First-principles data

- ZnSiN2 (P-6m2): rev-vdW-DF2 atomic volume 12.2 Å³/atom